{"formula": "ScGa7N8", "sg": "Cm", "xc": "r2SCAN", "highest phonon frequency [cm-1]": 740, "highest longitudinal phonon frequency at gamma [cm-1]": 740, "mean phonon frequency [cm-1]": 412, "Debye temperature of the mean phonon frequency [K]": 790, "widest phonon gap [cm-1]": 150, "zero point energy [meV/atom]": 76.6}
{"formula": "MnPS3", "sg": "P-31m", "xc": "r2SCAN+rVV10", "highest phonon frequency [cm-1]": 604, "highest longitudinal phonon frequency at gamma [cm-1]": 598, "mean phonon frequency [cm-1]": 259, "Debye temperature of the mean phonon frequency [K]": 497, "widest phonon gap [cm-1]": 113, "zero point energy [meV/atom]": 48.2}
{"formula": "BaWO4-II", "xc": "r2SCAN", "highest phonon frequency [cm-1]": 927, "mean phonon frequency [cm-1]": 349, "Debye temperature of the mean phonon frequency [K]": 669, "widest phonon gap [cm-1]": 45, "zero point energy [meV/atom]": 64.9, "isochoric specific heat at 298 K [J/(g K)]": 0.298}
{"formula": "LaRh3", "sg": "R-3m", "xc": "r2SCAN", "highest phonon frequency [cm-1]": 263, "mean phonon frequency [cm-1]": 128, "Debye temperature of the mean phonon frequency [K]": 246, "widest phonon gap [cm-1]": 0, "zero point energy [meV/atom]": 23.8, "isochoric specific heat at 298 K [J/(g K)]": 0.215}